## Mg0.1875Zn0.8125O/ZnO heterostructure, pseudomorphic on GaN(10−10)
HSE06 with spin–orbit coupling results
electron barrier from the first layer into the second: -0.233 eV
calculated first layer's gap: 2.847 eV
calculated second layer's gap: 2.475 eV

## In0.3125Al0.6875As0.6875P0.3125/GaAs heterostructure, pseudomorphic on GaAs(001)
HSE06 with spin–orbit coupling results
electron barrier from the first layer into the second: -0.184 eV
hole barrier from the first layer into the second: -0.411 eV
calculated first layer's gap: 1.899 eV
calculated second layer's gap: 1.304 eV

## Hg0.625Cd0.375Te/CdTe heterostructure, pseudomorphic on CdTe(001)
HSE06 with spin–orbit coupling results
electron barrier from the first layer into the second: 0.749 eV
hole barrier from the first layer into the second: 0.308 eV
calculated first layer's gap: 0.210 eV
calculated second layer's gap: 1.266 eV

## Si0.625Ge0.375/Si heterostructure, pseudomorphic on Si(001)
HSE06 with spin–orbit coupling results
electron barrier from the first layer into the second: -0.125 eV
hole barrier from the first layer into the second: 0.392 eV
calculated first layer's gap: 0.856 eV
calculated second layer's gap: 1.123 eV